Q: What does r2SCAN+rVV10 give for polar orthorhombic (Pca21) ZrO2 with Ge on 6.25% of the cation sites and Sn on 6.25% of the cation sites (stress-free, one quasi-random Zr28Ge2Sn2O64 cell)?
A: The mean Bader charge on Ge atoms is 2.52 e, the mean Bader charge on Zr atoms is 2.69 e, the mean Bader charge on Sn atoms is 2.60 e and the mean Bader charge on O atoms is -1.34 e.